DFT results

Calculations on the reaction Si2H6* → SiH3SiH2* + H* on Si-terminated tetragonal MoSi2(112) precovered with 5.6 I per nm² (1.24 nm² cell) with harmonic transition-state theory on RPBE//rev-vdW-DF2 (remark: the surface itself rearranges; the barrier may be far too high, as the path may not begin at the reactant's lowest pose; the layer rearranges into a higher form than its reference, and a lower one may exist; the search may have missed a lower arrangement of the layer; the reactant is unbound in this method, so this means little) yield a log10 k_fwd (s⁻¹) at 200 °C of -5.6, a log10 k_fwd (s⁻¹) at 300 °C of -2.7 and a log10 k_fwd (s⁻¹) at 400 °C of -0.6. With harmonic transition-state theory on RPBE//rev-vdW-DF2, we obtain for the reaction NiCp(NO)* → Ni(NO)* + (Cp)* on Si-terminated NiSi2(111) precovered with 7.8 H per nm² (1.15 nm² cell) (remark: the layer rearranges into a higher form than its reference, and a lower one may exist; the path may rise further; only an estimate, as no saddle converged; may be too fast, as any rise to the separated fragments isn't counted; the reactant is unbound in this method, so this means little) a log10 k_fwd (s⁻¹) at 200 °C of -1.9, a log10 k_fwd (s⁻¹) at 300 °C of 0.7 and a log10 k_fwd (s⁻¹) at 400 °C of 2.6.